When Al4Ni3CoMn8(100) surface (No. 215) is calculated with r²SCAN, the surface energy γ is 1.94 J/m².